First-principles data

Formula, Case, Functional, Remark, O 1s core-level binding energy shift relative to the O average in the defect-free film [eV]
a-InGaZnO₄ model prepared by cooling at 270 K/ps, "O atom (neighbours Ga at 1.80 Å (which has 4 O), In at 2.05 Å (5 O), In at 2.21 Å (5 O); 3.08 Å from the defect) at interstitial H (charge -1; as H on metal; nearest metals In at 1.8 Å, In at 2.8 Å, Zn at 3.1 Å, Ga at 3.1 Å and Zn at 3.3 Å)", r2SCAN ΔSCF, "not checked against measurements; a learned potential made the glass; usually not the lowest form at this charge; without the cell's charged background, about 0.2 eV higher per unit of positive charge", -0.30